Calculated properties

| Crystal | Method | Work of separation [J/m²] | Shortest interatomic distance across the interface [angstrom] | Contact potential Vc [eV] |
|---|---|---|---|---|
| TaO2(100) [P4_2/mnm]/TiN(100) [Fm-3m] stack | r²SCAN+rVV10 | 2.08 | 1.92 | 1.03 |